Q: What does DFT-LDA give for the (11-20) face of TiZr2N [P63/mmc] (d_slab = 7.9 Å)?
A: The density of states N(E) averaged over approximately EF ± 0.2 eV is 1.052 states/eV per atom.